DFT results

Q: What does LAK give for intermetallic NbW5Ga2 in P-4m2?
A: The density of states within about 0.4 eV of the Fermi energy is 0.298 states/eV per atom.

Task: estimate the hybrid DFT (HSE06) result for intermetallic PtAu5Ag4(110) in P4/mmm (8.1 Å thick) (remark: doubtful: it includes the strain energy of another functional's geometry).
Answer: γ_surf 0.99 J m⁻²